Calculated properties

Formula  Theory  Remark  Result
HfO2(001) (Pbca)/C(100) (Fd-3m)  r2SCAN+rVV10  -  interfacial work of separation 2.75 J m-2; closest atomic contact across the interface 1.45 Å; interface dipole -1.20 eV
interface between V(110) and Ca-terminated CaZrO3(010) (orthorhombic perovskite structure)  r2SCAN+rVV10  this method failed a lab check: a work of adhesion's change between two substrates  interfacial work of separation 1.64 J m-2; work of adhesion (capped at twice the metal surface energy) 1.64 J m-2; Young–Dupré contact angle 116 deg
MoSi2(001) (I4/mmm)/SrSi6N8(100) (Imm2)  r2SCAN+rVV10  this method failed a lab check: work of separation  interfacial work of separation 2.22 J m-2
CuInSe2(110) (I-42d)/LiI(110) (Fm-3m)  r2SCAN+rVV10  -  interfacial work of separation 0.57 J m-2; closest atomic contact across the interface 2.62 Å; interface dipole 0.51 eV